Computed values

crystal; space group; theory; remark; result; observed
ScNb2O6; P42/mnm; r2SCAN meta-GGA; -; "shear modulus 90 GPa; Young's modulus 237 GPa"; -
cubic barium peroxide (BaO₂); Pa-3, No. 205; r2SCAN meta-GGA; -; "density 4.92 g/cm³; energy above competing phases 189 meV/atom; cohesive energy 4.47 eV/atom"; BaO2 (tetragonal, I4/mmm): density 5.43 g/cm³
Nb6PdGa; Pm-3; r2SCAN meta-GGA; the magnetic order is undecided; net moment 0.2 μB/atom; -
orthorhombic Ba₂Sr₆MnTi₇O₂₄; Cmm2, No. 35; r²SCAN+U; -; bulk modulus 163 GPa; -